{"formula": "4H-carborundum", "case": "magnesium-vacancy pair (MgSi–VSi), 4H polytype, charge +1, spin 3/2, on the quasi-cubic site of Si and the quasi-cubic site of Si, about C1 symmetry, nucleus: Si with 4 C at 1.86 to 1.88 Å, 1.86 Å from the atom with the most spin", "xc": "r2SCAN on HSE06 geometries", "remark": "a state with opposed spins is lower; the ground state is unsure", "∫(ρ↑ − ρ↓) dV over the atom's Voronoi cell [electrons]": 0.010}